Simulation summary

Task: estimate the HISS result for vacant Ga site near the interface of pseudomorphic Al$_{0.5}$Ga$_{0.5}$N on GaN(0001) (3.6 Å into the GaN from interface 1, the Ga face, (0001), of GaN against Al0.5Ga0.5N, at a site bonded to 4 N) (remark: one site in one model; the defect moves or rebonds away from this site; the same calculation in HSE06 missed its lab check).
Answer: Fermi level position above the GaN VBM where the stable charge state changes between +3 and 0 1.00 eV

Q: What does r²SCAN ΔSCF on HSE06 geometries give for an O atom (bonded to 2 Hf at 1.97 to 2.31 Å and 1 Zr at 2.16 Å; 3.5 Å from the defect's centre; 2.3 Å into the amorphous Hf0.5Zr0.5O2 from the SiO2/Hf0.5Zr0.5O2 interface nearest the channel's lower face) at interstitial H (charge -1; 4.4 Å into the amorphous Hf0.5Zr0.5O2 from the SiO2/Hf0.5Zr0.5O2 interface nearest the channel's lower face) in a stack of Hf$_{0.5}$Zr$_{0.5}$O$_{2}$/SiO$_{2}$/Si(001) (remark: atoms' shifts narrowly missed their lab check; one small model of the interface; includes a wider rearrangement of the stack; without the defect, a final state kept from drawing electrons into an empty level; not converged with the cell's size)?
A: The ΔBE (O 1s, same atom, with defect minus without) is -0.29 eV.